Simulation summary

Task: estimate the r2SCAN meta-GGA result for a V_O–N complex near the a-Al2O3/β-Ga2O3(-201) interface (1.1 Å into the amorphous Al2O3 from interface 1) (remark: one site in one model; one charge is only metastable; the glass itself may hold the carrier; a lower electronic state wasn't relaxed; the same calculation in HSE06 missed its lab check).
Answer: transition level above valence band of β-Ga2O3 (+3/+2) 0.05 eV

Q: What does HISS give for C on O's site near the interface of amorphous SiO2 on β-Ga2O3(-201) (3.2 Å into the β-Ga2O3 from interface 1) (remark: one site in one model; includes a wider rearrangement of the stack; an unsure charge correction; the same calculation in HSE06 missed its lab check)?
A: The transition level above valence band of β-Ga2O3 (+4/-2) is 3.52 eV.